DFT results

HSE06 gives Li₂YbGeOS₃ (space group Cm) a computed minimum vertical gap between the valence and conduction bands of 2.40 eV, a computed SOC-corrected band gap of 1.79 eV and a computed lowest direct energy gap with spin–orbit effects of 1.81 eV.
r2SCAN predicts that YbFeB4 (space group Pbam) (remark: One compound that might be among its lowest competing phases, Yb2FeB6 (structure by analogy, space group Pbam, with 36 atoms in its primitive cell), went uncalculated, so the energy above the hull may be too low) has an energy above the ground-state hull of 0.0 meV atom⁻¹.
r2SCAN gives MgGa₅ (space group P6̄2m) an optical absorption per unit volume of a small spherical particle in water between 400 and 700 nm of 2.0 μm²/μm³ and an optical absorption per unit volume of a small spherical particle in water between 700 and 1350 nm of 0.54 μm²/μm³.
As measured, CaV2O4 (Pnma) has an optical gap of 0.07 eV (onset of optical conductivity, optical conductivity from reflectivity). HSE06 predicts that CaV₂O₄ (space group P1) has a computed bandgap energy of 2.11 eV.
r2SCAN+rVV10 gives CsTlSnS₃ (space group P1̄) a conduction-band effective mass at 10° from the a axis of 1.0 m_0, an electron effective mass me* at 18° to [011̄] of 1.1 m_0 and an electron effective mass me* at 8° to [11̄1̄] of 2.5 m_0.
r2SCAN predicts that HoMg₂ (space group P6₃/mmc) has a reflectivity (450 nm) of 55 %, a reflectivity (550 nm) of 47 %, a reflectivity (633 nm) of 51 % and a reflectivity (650 nm) of 54 %.
r2SCAN+rVV10 gives KLi2OsBr8 (space group P-1) an effective mass of electrons of 18.00 m_0.
HSE06 predicts that Li₂SrVCl₆ (space group R3) has a computed bandgap energy of 4.46 eV.
r2SCAN gives LaAg₂Al₄Si (space group P4/nmm) an occupation n_3p per Al atom of 2.2, a centroid of the occupied Al 3p PDOS (EF = 0) of -3.67 eV, an occupation n_3p per Si atom of 3.0 and a centroid of the occupied Si 3p PDOS (EF = 0) of -3.47 eV.
r2SCAN+rVV10 predicts that PbEr₂Se₄ (space group Pnma) has a mh* (∥ c) of 0.65 m_0, an a-axis hole mass mh,a of 1.1 m_0 and a mh* (∥ b) of 2.0 m_0.
r2SCAN predicts that WNi₄Pd₃ (space group I4/mmm) has a W 5d PDOS at EF (states/eV/W atom) of 0.89, a Ni 3d PDOS at EF (states/eV/Ni atom) of 0.59 and a Pd 4d PDOS at EF (states/eV/Pd atom) of 0.48.
r2SCAN+U+rVV10 shifted to the HSE06 gap predicts that CsFeSbCl₆ (space group C2) has a n∞ of 1.83, a high-frequency dielectric constant of 3.35, a 589 nm refractive index of 1.89, a long-wavelength birefringence of 0.042, a birefringence Δn at 589 nm of 0.052 and a V-number of 18.